| Formula | Space group | Case | Theory | Result |
|---|---|---|---|---|
| Ni8AgCu3Sn4 | P4/mmm, #123 | As at the Sn position (next to 4 Ag, 2 Cu and 8 Ni), 1 in 8 | r2SCAN | a 4.230 Å; unit cell dimension c 11.76 Å; average distance from the impurity site to the 14 nearest atoms 2.703 Å; change in cell volume per atom -1.086 % |
| BaTa2O6 | C2/m, #12 | W at the Ta position, 1 in 12 | HSE06 | a 9.962 Å; cell length b 3.913 Å; unit cell dimension c 7.860 Å; average distance from the impurity site to the 6 nearest atoms 1.990 Å; change in cell volume per atom -0.227 % |
| W2MoVO8 | Cmm2 | - | r2SCAN | a 6.803 Å; cell length b 6.816 Å; unit cell dimension c 5.543 Å; density 8.303 g/cm3; mean NN distance 1.945 Å; smallest interatomic separation 1.869 Å |
| TiCoGe | P31m, #157 | Ag at the Ti position, 1 in 9 | PBEsol | a 6.102 Å; unit cell dimension c 3.727 Å; average distance from the impurity site to the 15 nearest atoms 2.864 Å; change in cell volume per atom 0.654 % |
| D019 WCo3 | P63/mmc | Ga substituting for Co, 5.56% Ga | PBEsol | a 5.073 Å; unit cell dimension c 4.066 Å; average distance from the impurity site to the 12 nearest atoms 2.551 Å; change in cell volume per atom 1.314 % |
| Y2Zn5Si | P21/m, #11 | - | r2SCAN | a 4.239 Å; cell length b 8.697 Å; unit cell dimension c 8.114 Å |
| WAl5 | P6322, #182 | Re at the W position, 25% Re | r2SCAN | a 4.860 Å; unit cell dimension c 8.801 Å; average distance from the impurity site to the 12 nearest atoms 2.755 Å; change in cell volume per atom -0.726 % |
| Ba2Nb2O7 | C2/m, #12 | - | HSE06 | a 7.969 Å; cell length b 10.54 Å; unit cell dimension c 5.474 Å; density 4.224 g/cm3; mean NN distance 1.984 Å; cell angle beta (conventional cell) 101.8 degrees |